When K4HfTe4 (Pnma) is calculated with r2SCAN+rVV10 with independent particles and HSE06's gap, at long wavelengths, the Δn(ω→0) in the IPA is 0.016 and the static refractive index in the independent-particle approximation is 2.10.
We ran r2SCAN+rVV10 with independent particles and HSE06's gap, at long wavelengths on K5CuSb2 (P63/mmc) and found that its Δn(ω→0) in the IPA is 0.504 and its static refractive index in the independent-particle approximation is 2.45.